First-principles data

r²SCAN with semicore states run on a-InGaZnO (In:Ga:Zn = 3:1:2), O atom (bonded to 3 In and 1 Zn at 1.97 to 2.23 Å), defect-free, melt-quenched sample 4 (remark: such values missed their lab check; a learned potential made the glass) finished: C_Q(¹⁷O) = 1.38 MHz
DFT-HSE06 run on Si, substitutional indium, lowest-energy configuration for each charge state finished: acceptor ionization energy (0/-) = 0.13 eV, ∂(ε(0/-1) − E_VBM)/∂P = -2 meV/GPa, pressure derivative of the (0/-1) level depth below the conduction-band minimum = -16 meV/GPa [measured: Si (diamond, Fd-3m): defect level above the valence band = 0.16 eV (for In, acceptor)]
DFT-r2SCAN run on α-Al2O3 (R-3c), Sb on Al's site, net spin 0 μB at charge +2 and 1 μB at charge +1 (remark: one charge is never the lowest (negative U)) finished: ΔQ (+2/+1) = 2.31 amu^½ Å, largest atom displacement on changing charge state, +2/+1 = 0.19 angstrom
ωB97M-V//PBE0-D3(BJ) run on the gas-phase reaction Si2Cl6 + NH3 → Si(SiCl3)Cl2(NH2) + HCl (remark: not checked against measurements; the barrier from the reactants' complex may be much higher) finished: ΔH^‡ at 298 K for one step, referenced to isolated reactants = 40.4 kJ mol⁻¹, Gibbs free energy of activation at 298 K and 1 bar (one step, relative to separated reactants) = 84 kJ mol⁻¹, Gibbs free energy of activation at 500 K and 1 bar (one step, relative to separated reactants) = 115 kJ mol⁻¹, Gibbs free energy of activation at 700 K and 1 bar (one step, relative to separated reactants) = 144 kJ mol⁻¹
r²SCAN+rVV10 run on Ga in place of Al at the 180° domain wall on (10-10) in wurtzite AlN, the zigzag inversion boundary IDB*, charge 0, one defect per 185 Å² of wall finished: minimum Ga bond length at the lowest-energy domain-wall site = 1.93 angstrom, Bader atomic charge of Ga in the minimum-energy configuration at the domain wall = 1.66 e, smallest Ga bond length, lower-energy domain = 1.94 angstrom, Bader charge of Ga in its preferred domain = 1.66 e
transition-state theory on HSE06-D3(BJ)//r²SCAN+rVV10 run on non-crystalline Si3N4 with 4.3 surface NH2 and 4.3 surface NH per square nanometer, reaction N-H* + Hf(OtBu)4 → N-Hf(OtBu)3* + tBuOH (Hf(OtBu)4 = tetrakis(tert-butoxo)hafnium) at a full inhibitor layer of acetylacetone (enol) (bound by Hacac + NH2* → C5H7O2* + NH3; 3.4 per nm²), 1.16 nm² slab cell, gas phase at 10 Pa (remark: not checked against measurements; crowded by its periodic images; from a constrained structure, not a true saddle; its edge-sharing tetrahedra may be unusually reactive; one patch of a glass that a learned potential made; other bonds change too; the final products' energy is unknown; the slab has a lower form; with estimated vibrations) finished: lg(r_net / s⁻¹) per site, competing pathways excluded, T = 150 °C = -96.7, lg(r_net / s⁻¹) per site, competing pathways excluded, T = 250 °C = -79.6, lg(r_net / s⁻¹) per site, competing pathways excluded, T = 350 °C = -67.9
LAK on r²SCAN geometries run on non-crystalline InGaZnO4, In atom (bonded to 6 O; 2.62 Å from the defect) at interstitial H (charge +1; as a hydroxyl; nearest metals In at 2.4 Å, In at 2.6 Å, Ga at 2.9 Å, In at 3.0 Å and Ga at 3.1 Å) (remark: such values missed their lab check, which had only other elements; a learned potential made the glass) finished: ¹¹⁵In C_Q = -207 MHz
r²SCAN+rVV10 run on a-SiO2 (4.1 OH/nm²), reaction [C4H9O3P]H* + Hf(NEtMe)4 → [C4H9O3P]Hf(NEtMe)3* + HNEtMe (Hf(NEtMe)4 = tetrakis(ethylmethylamido)hafnium) at a full inhibitor layer of butylphosphonic acid (bound by BuPO3H2 + OH* → PC4H10O3* + H2O; 3.4 per nm²), less one molecule per cell,, A = 1.45 nm² per cell (remark: not checked against measurements; a chelated product may be lower; one patch of a glass that a learned potential made; the slab has a lower form) finished: reaction energy before product desorption, relative to the separated reactants = -2.70 eV, ΔE, separated reactants → separated products = -2.09 eV
DFT-HSE06 run on ScAl7N8 (Cm), La on Sc's site, an ordered alloy finished: full width at half maximum of the emission band at 300 K for electron capture at charge +1 = 0.60 eV
HSE06 on r²SCAN geometries run on amorphous InGaO_x (In/Ga = 1/1), O atom (bonded to 4 In at 2.12 to 2.30 Å), defect-free, melt-quenched sample 3 (remark: such values missed their lab check; a learned potential made the glass) finished: C_Q(¹⁷O) = 1.56 MHz
r²SCAN-D4//ωB97X-D3(BJ) run on the gas-phase dissociative electron attachment e⁻ + HfCl(NH2) → HfCl + NH2⁻ (remark: not checked against measurements; the spin-orbit correction may lower a closed shell slightly too much) finished: reaction threshold energy from thermochemistry at 0 K = 4.01 eV
r²SCAN+rVV10 with HSE06 band edges run on h-BN, silicon in an interstitial position (remark: a lower state may be missing; a charge may not be stable) finished: minimum stable charge q_min = -3 e
rev-vdW-DF2//r²SCAN+rVV10 run on clean Cu(111) surface, tetrakis(dimethylamido)zirconium adsorbed on a full inhibitor layer of acetylacetone (enol) (bound by Hacac → C5H7O2* + ½ H2; 2.7 per nm²), A = 1.48 nm² per cell (remark: not checked against measurements) finished: adsorption energy of the intact molecule, negative when bound = -0.61 eV
transition-state theory on r²SCAN+rVV10 run on NH2/NH3-terminated AlN(0001), with NH2 on 3/4 and NH3 on 1/4 of the topmost Al atoms, reaction N-H* + Ru(EtCp)(dmpd) → N-Ru(EtCp)* + Hdmpd (Ru(EtCp)(dmpd) = (2,4-dimethylpentadienyl)(ethylcyclopentadienyl)ruthenium), 1.00 nm² slab cell, gas phase at 10 Pa (remark: this method missed its lab check on sticking probabilities; a higher saddle may lie on the way; crowded by its periodic images; the polar slab has an unscreened field) finished: lg(r_net / s⁻¹) per site, competing pathways excluded, T = 150 °C = -25.2, lg(r_net / s⁻¹) per site, competing pathways excluded, T = 250 °C = -20.6, lg(r_net / s⁻¹) per site, competing pathways excluded, T = 350 °C = -17.5, lg(r_net / s⁻¹) per site, competing pathways excluded, T = 450 °C = -15.2
transition-state theory with Eckart tunneling on PBE0-D3(BJ)//ωB97X-D3(BJ) run on the gas-phase reaction Si(CH3)3(NHSi(CH3)3) + Si(OH)(OSiH3)3 → Si(OH)(CH3)3 + Si(CH3)3(NHSi(OSiH3)3), second reactant: a molecular model of a lone silanol; surface modeled: silica (remark: not checked against measurements) finished: common logarithm of the high-pressure limiting rate coefficient in cm³ molecule⁻¹ s⁻¹ at 100 °C = -32.5, common logarithm of the high-pressure limiting rate coefficient in cm³ molecule⁻¹ s⁻¹ at 200 °C = -29.8, common logarithm of the high-pressure limiting rate coefficient in cm³ molecule⁻¹ s⁻¹ at 300 °C = -28.0, common logarithm of the high-pressure limiting rate coefficient in cm³ molecule⁻¹ s⁻¹ at 400 °C = -26.6
harmonic transition-state theory on r²SCAN+rVV10//rev-vdW-DF2 run on the reaction CH2CHCHC* → CHCHCHC* + H* on Ir(211) (remark: the same calculation in rev-vdW-DF2 missed its lab check on barriers) finished: lg(k_fwd/s⁻¹) at 200 °C = 9.6, lg(k_fwd/s⁻¹) at 300 °C = 10.1, lg(k_fwd/s⁻¹) at 400 °C = 10.5, lg(k_rev/s⁻¹) at 300 °C, site-normalised, unit coverages = 5.8